ordered PbS₀.₇₅Se₀.₂₅ [P4/mmm, no. 123]; hybrid DFT (HSE06); theoretical electronic band gap 0.78 eV